Calculated properties

Formula  Symmetry  Case  Theory  Remark  Volume difference from the pure host crystal per rhodium atom [Å^3]
Cu  #225  ordered alloy with rhodium at a site fraction x = 1/16 on the copper sublattice, neutral Cu15Rh cell of symmetry Im-3m  r2SCAN  good to about 1 Å³  2.9